formula	symmetry	system	functional	remark	result	experimental value
TeSe₂	C2	neutral vacant Te site, 24-site supercell, μ_Te at the Te-rich limit	rVV10	-	E_f 1.34 eV	-
TaRh	P4/mmm	(101) surface, 9.1 Å film	GGA-PBEsol	-	calculated band-gap energy 0.00 eV	bulk TaRh (phase not stated): band gap = 0 eV (a metal, no gap)
TaNb₃Mo₄	Pmmm	-	OFR2	-	DOS near E_F (about ±0.4 eV) 0.731 states/eV per atom	-
YHfNi₂Al₄	Amm2	(010)-oriented surface, 10.1 Å thick film	r²SCAN	-	workfunction 4.20 eV	-
Ca2PtPd	Fm-3m	Ni substituting for Pd, 1 in 8	GGA-PBEsol	-	DOS near E_F (about ±0.4 eV) 0.317 states/eV per atom	-
AsSeCl	C2/m	2D slab, 3-layer-thick film	r²SCAN	-	electron affinity χ 4.83 eV	-
LaNiGe	P4/nmm	-	GGA-PBEsol	-	DOS near E_F (about ±0.4 eV) 0.866 states/eV per atom	-
VMo₂	Cmcm	neutral vacant vanadium site, 36-site supercell, μ_Mo at the Mo-rich limit	BEEF-vdW	doubtful: it includes the strain energy of another functional's geometry	E_f 3.28 eV	-
ZnCdSn₂O₆	R32	-	HSE	-	calculated band-gap energy 2.71 eV	-
LaTiGe₃	P6₃/mmc	Y-for-La substitution, substituted fraction x = 1/6	GGA-PBEsol	-	DOS near E_F (about ±0.4 eV) 0.317 states/eV per atom	-
CsGeTaS5	P-1	(100) surface, 13.2 Å film	HSE	-	calculated smallest direct gap 2.251 eV	-
BaPt₂Al₂	I4/mmm	-	HSE	doubtful: it includes the strain energy of another functional's geometry	enthalpy of formation -1.01 eV/atom	-
Cu3Au-type Ni₃In	-	Ga-for-In substitution, substituted fraction x = 1/8	HISS	doubtful: the cell isn't fully relaxed	DOS near E_F (about ±0.4 eV) 0.328 states/eV per atom; electron spin polarization in an energy window around E_F -31.98 %; total spin moment m_s of the cell 13.23 μB; largest atomic spin magnetic moment 0.629 μB	-
Co6Ga2Al4ZnIn	C2/m	-	GGA-PBEsol	-	magnetic moment 0.11 μB per atom	-
Fe₅Ge₃	C2/c	Mo-for-Fe substitution (site 1 of 3), substituted fraction x = 1/20	r²SCAN	-	substitution energy E_sub 0.43 eV	-
Ta₂PdSe₆	C2/m	Bi-for-Se substitution (site 2 of 3), substituted fraction x = 1/18	r2SCAN+rVV10	doubtful: it includes the strain energy of another functional's geometry	substitution energy E_sub 2.11 eV	-
C15 NbCo₂	Fd3̄m	Lu-for-Nb substitution, substituted fraction x = 1/8	GGA-PBEsol	-	substitution energy E_sub 0.05 eV	-
Ru2GeSi	Fm-3m	neutral Si vacancy, 32-atom cell	OFR2	-	DOS near E_F (about ±0.4 eV) 0.326 states/eV per atom	-
CsTl₂NbTe₄	I4̄2m	(001)-oriented surface, 13.5 Å thick film	r2SCAN+D3(BJ)	-	electron affinity χ 3.61 eV	-
WTi₂SiC₄	P3m1	(112̄0)-oriented surface, 4.8 Å thick film	r2SCAN+rVV10+SOC	-	E_vac − E_VBM 4.19 eV	-
IrCu₂	P3̄m1	(0001)-oriented surface, 6.3 Å thick film	r²SCAN	-	specific surface energy 1.94 J m⁻²	-
VZn2Ga	P4/mmm	neutral V-on-Zn antisite, 32-atom cell	r²SCAN	-	mean radial displacement of the defect's first coordination shell (positive outward) -0.027 Å; maximum atomic displacement in the host lattice 0.055 Å	-
CaCu₄Si₃	P4/mmm	neutral vacant Si site (5-fold site), 32-atom host supercell, chemical potentials taken from the elemental phases	DFT-LDA	doubtful: it includes the strain energy of another functional's geometry	E_f 2.02 eV	-
GdO2	C2/m	S substituting for O (4-fold site), 1 in 16	MS1	-	total spin moment m_s of the cell 56 μB; largest atomic spin magnetic moment 6.826 μB	-
CaYO₂Cl	C2/m	S-for-Cl substitution, substituted fraction x = 1/6	GGA-PBEsol	-	calculated largest gap near E_F 3.849 eV; calculated E_LUMO − E_HOMO 0.000 eV	-
ScZrN2	R-3m	(11-20) surface, 8.0 Å film	HSE12s	doubtful: it includes the strain energy of another functional's geometry	specific surface energy 3.06 J m⁻²	-
Ti₄VIr₃	I4/mmm	(100)-oriented surface, 4.3 Å thick film	PET-OMat-S (machine-learned potential)	-	specific surface energy 1.97 J m⁻²	-
BaPdGa	P2₁3	-	r²SCAN	-	DOS near E_F (about ±0.4 eV) 0.641 states/eV per atom	-
LiAg3Cl4	I-42m	-	MACE-MPA-0+D3(BJ) (machine-learned potential)	-	enthalpy of formation -0.88 eV/atom	-
Au5Ag6Ga	C2/m	neutral Au vacancy (next to 6 Ag and 6 Au), 36-atom cell	r2SCAN+D3(BJ)	-	DOS near E_F (about ±0.4 eV) 0.278 states/eV per atom	-
CsRb2LaF6	C2/m	(010) surface, 7.0 Å film	HSE	-	electron affinity χ 1.02 eV	-
Ca₂Pd₃Sb	P6₃/mmc	(101̄0)-oriented surface, 4.8 Å thick film	DFT-LDA	doubtful: it includes the strain energy of another functional's geometry	specific surface energy 1.33 J m⁻²	-